{"compound": "MoNi3O10Te2", "space_group": "P2_12_12_1", "method": "r2SCAN+U", "elastic shear modulus [GPa]": 32.7, "Young's modulus [GPa]": 81.7, "ν": 0.25, "crystal density [g/cc]": 5.11, "bulk modulus −V(∂P/∂V) [GPa]": 52.2, "universal elastic anisotropy (AU)": 0.35}
{"compound": "DyInIr", "space_group": "P-62m", "method": "r2SCAN", "elastic shear modulus [GPa]": 37.9, "Young's modulus [GPa]": 103, "ν": 0.36, "crystal density [g/cc]": 12.3, "bulk modulus −V(∂P/∂V) [GPa]": 121, "universal elastic anisotropy (AU)": 0.27}
{"compound": "AlBiSe2", "space_group": "C2/c", "method": "r2SCAN+rVV10", "elastic shear modulus [GPa]": 21.8, "Young's modulus [GPa]": 58.9, "ν": 0.35, "crystal density [g/cc]": 6.58, "bulk modulus −V(∂P/∂V) [GPa]": 64.1, "universal elastic anisotropy (AU)": 10}
{"compound": "Ag3CaGa2", "space_group": "P6/mmm", "method": "r2SCAN", "elastic shear modulus [GPa]": 32.3, "Young's modulus [GPa]": 84.6, "ν": 0.31, "crystal density [g/cc]": 7.02, "bulk modulus −V(∂P/∂V) [GPa]": 73.6, "universal elastic anisotropy (AU)": 0.04}
{"compound": "α-copper(II) hypophosphite", "method": "r2SCAN+rVV10", "elastic shear modulus [GPa]": 13.6, "Young's modulus [GPa]": 34.1, "ν": 0.25, "crystal density [g/cc]": 2.85, "bulk modulus −V(∂P/∂V) [GPa]": 22.6, "universal elastic anisotropy (AU)": 1.3}
{"compound": "MnMo3", "space_group": "Pm-3n", "method": "r2SCAN", "elastic shear modulus [GPa]": 110, "Young's modulus [GPa]": 284, "ν": 0.29, "crystal density [g/cc]": 9.49, "bulk modulus −V(∂P/∂V) [GPa]": 224, "universal elastic anisotropy (AU)": 0.73}
{"compound": "Cu2La8Pt", "space_group": "C2/m", "method": "r2SCAN", "elastic shear modulus [GPa]": 11.4, "Young's modulus [GPa]": 31.4, "ν": 0.37, "crystal density [g/cc]": 7.21, "bulk modulus −V(∂P/∂V) [GPa]": 41.7, "universal elastic anisotropy (AU)": 2.3}
{"compound": "As2O13V4", "space_group": "P1", "method": "r2SCAN", "elastic shear modulus [GPa]": 68.6, "Young's modulus [GPa]": 170, "ν": 0.24, "crystal density [g/cc]": 4.46, "bulk modulus −V(∂P/∂V) [GPa]": 107, "universal elastic anisotropy (AU)": 0.37}
{"compound": "C16H12N2O2", "space_group": "P-1", "method": "r2SCAN+rVV10", "elastic shear modulus [GPa]": 7.5, "Young's modulus [GPa]": 19.6, "ν": 0.30, "crystal density [g/cc]": 1.55, "bulk modulus −V(∂P/∂V) [GPa]": 15.5, "universal elastic anisotropy (AU)": 3.6}
{"compound": "Nb3Si", "space_group": "I-4", "method": "r2SCAN", "elastic shear modulus [GPa]": 67.6, "Young's modulus [GPa]": 181, "ν": 0.34, "crystal density [g/cc]": 7.47, "bulk modulus −V(∂P/∂V) [GPa]": 185, "universal elastic anisotropy (AU)": 0.67, "expt.": "Nb3Si (hexagonal): density 7.8 g/cm³"}
{"compound": "As3CsO12Sn2", "space_group": "R-3c", "method": "r2SCAN", "elastic shear modulus [GPa]": 44.1, "Young's modulus [GPa]": 115, "ν": 0.31, "crystal density [g/cc]": 4.69, "bulk modulus −V(∂P/∂V) [GPa]": 96.3, "universal elastic anisotropy (AU)": 0.68}
{"compound": "AuGa2MnRh4", "space_group": "P4/mmm", "method": "r2SCAN", "elastic shear modulus [GPa]": 69.6, "Young's modulus [GPa]": 187, "ν": 0.34, "crystal density [g/cc]": 11.7, "bulk modulus −V(∂P/∂V) [GPa]": 200, "universal elastic anisotropy (AU)": 0.90}
{"compound": "ScZr3Mn8", "space_group": "Cm", "method": "r2SCAN", "elastic shear modulus [GPa]": 72.2, "Young's modulus [GPa]": 164, "ν": 0.13, "crystal density [g/cc]": 6.29, "bulk modulus −V(∂P/∂V) [GPa]": 74.2, "universal elastic anisotropy (AU)": 0.07}
{"compound": "A-site-ordered perovskite calcium copper ruthenate", "method": "r2SCAN", "elastic shear modulus [GPa]": 98.8, "Young's modulus [GPa]": 260, "ν": 0.32, "crystal density [g/cc]": 6.75, "bulk modulus −V(∂P/∂V) [GPa]": 238, "universal elastic anisotropy (AU)": 0.34}
{"compound": "Si3SrZn4", "space_group": "P4/mmm", "method": "r2SCAN", "elastic shear modulus [GPa]": 42.2, "Young's modulus [GPa]": 107, "ν": 0.27, "crystal density [g/cc]": 4.98, "bulk modulus −V(∂P/∂V) [GPa]": 75.9, "universal elastic anisotropy (AU)": 0.35}
{"compound": "Au6Pd2Y", "space_group": "C2/m", "method": "r2SCAN", "elastic shear modulus [GPa]": 33.7, "Young's modulus [GPa]": 93.7, "ν": 0.39, "crystal density [g/cc]": 15.4, "bulk modulus −V(∂P/∂V) [GPa]": 140, "universal elastic anisotropy (AU)": 0.81}
{"compound": "BiF6Sc", "space_group": "R-3", "method": "r2SCAN", "elastic shear modulus [GPa]": 13.5, "Young's modulus [GPa]": 23.7, "ν": -0.12, "crystal density [g/cc]": 4.33, "bulk modulus −V(∂P/∂V) [GPa]": 3.1, "universal elastic anisotropy (AU)": 9.9}
{"compound": "Ba2GeS4", "space_group": "Pnma", "method": "r2SCAN+rVV10", "elastic shear modulus [GPa]": 14.3, "Young's modulus [GPa]": 38.3, "ν": 0.33, "crystal density [g/cc]": 4.20, "bulk modulus −V(∂P/∂V) [GPa]": 36.8, "universal elastic anisotropy (AU)": 2.1, "expt.": "density 4.185 g/cm³ (orthorhombic, calculated from X-ray cell)"}
{"compound": "AgAs2In3S2", "space_group": "P-4m2", "method": "r2SCAN+rVV10", "elastic shear modulus [GPa]": 19.5, "Young's modulus [GPa]": 52.7, "ν": 0.36, "crystal density [g/cc]": 5.29, "bulk modulus −V(∂P/∂V) [GPa]": 60.7, "universal elastic anisotropy (AU)": 0.72}
{"compound": "AgInO4Pd", "space_group": "Imma", "method": "r2SCAN", "elastic shear modulus [GPa]": 34.3, "Young's modulus [GPa]": 95.0, "ν": 0.38, "crystal density [g/cc]": 7.07, "bulk modulus −V(∂P/∂V) [GPa]": 134, "universal elastic anisotropy (AU)": 0.63}
{"compound": "HfSnTe4", "space_group": "Cmc21", "method": "r2SCAN+rVV10", "elastic shear modulus [GPa]": 17.5, "Young's modulus [GPa]": 42.9, "ν": 0.23, "crystal density [g/cc]": 7.05, "bulk modulus −V(∂P/∂V) [GPa]": 23.4, "universal elastic anisotropy (AU)": 0.98}
{"compound": "BaBi2F12", "space_group": "P-1", "method": "r2SCAN+rVV10", "elastic shear modulus [GPa]": 17.3, "Young's modulus [GPa]": 43.4, "ν": 0.25, "crystal density [g/cc]": 6.05, "bulk modulus −V(∂P/∂V) [GPa]": 29.0, "universal elastic anisotropy (AU)": 0.51}
{"compound": "Sc4Ga3Ge", "space_group": "Pmm2", "method": "r2SCAN", "elastic shear modulus [GPa]": 56.5, "Young's modulus [GPa]": 139, "ν": 0.23, "crystal density [g/cc]": 4.87, "bulk modulus −V(∂P/∂V) [GPa]": 87.0, "universal elastic anisotropy (AU)": 0.53}
{"compound": "CuTiW", "space_group": "P4/nmm", "method": "r2SCAN", "elastic shear modulus [GPa]": 90.1, "Young's modulus [GPa]": 234, "ν": 0.30, "crystal density [g/cc]": 11.2, "bulk modulus −V(∂P/∂V) [GPa]": 194, "universal elastic anisotropy (AU)": 0.05}